Computed values

According to r2SCAN, Zr4AuAg (space group P4/mmm) has a lattice constant a of 3.274 Å, a lattice constant c of 11.87 Å, a density of 8.739 g/cm³, a mean distance to the nearest neighbour of 3.006 Å and a mean distance from Zr to its 12 nearest neighbours of 3.136 Å.
At the PBEsol level, glaserite-type Rb1.5Na0.5RuO4 shows a lattice constant a of 6.043 Å and a lattice constant c of 7.891 Å.
At the r2SCAN level, In on the Ga site (In_{Ga}) (site 5 of 7) in rhombohedral Ga7P3As3Sb (space group R3m) (1 in every 21 substituted) shows a lattice constant a of 4.003 Å, a lattice constant c of 68.72 Å, a mean distance from the doped site to its 4 nearest neighbours of 2.570 Å and a change in volume per atom of 1.111 %.
According to r2SCAN, As on the Al site (As_{Al}) (12-fold site) in cubic Fe5Al8 (space group I-43m) (1 in every 16 substituted) has a lattice constant a of 8.803 Å, a mean distance from the doped site to its 12 nearest neighbours of 2.567 Å and a change in volume per atom of 0.922 %.
At the HSE06 level, Pt substituting for Si in chalcopyrite MgSiAs2 (space group I-42d) (1 in 16) shows a lattice constant a of 5.943 Å, a lattice constant c of 10.63 Å, a mean distance from the doped site to its 4 nearest neighbours of 2.419 Å and a change in volume per atom of 0.192 %.
According to r2SCAN, Sr on the La site (Sr_{La}) (site 1 of 3) in monoclinic La3BiO3 (space group C2/m) (1 in every 18 substituted) has a lattice constant a of 14.06 Å, a lattice constant b of 4.116 Å, a lattice constant c of 12.51 Å, a mean distance from the doped site to its 4 nearest neighbours of 2.661 Å and a change in volume per atom of 0.851 %.
According to PBEsol, As on the Si site (As_{Si}) (site 3 of 4) in orthorhombic Pt3Ni3Ge2Si4 (space group Pmm2) (1 in every 16 substituted) has a lattice constant a of 3.308 Å, a lattice constant b of 3.335 Å, a lattice constant c of 14.71 Å, a mean distance from the doped site to its 6 nearest neighbours of 2.476 Å and a change in volume per atom of 0.674 %.
According to r2SCAN, As on the Cu site (As_{Cu}) in wurtzite-stannite Cu2HgSiS4 (1 in every 8 substituted) has a lattice constant a of 7.545 Å, a lattice constant b of 6.518 Å, a lattice constant c of 6.442 Å and a change in volume per atom of 2.992 %.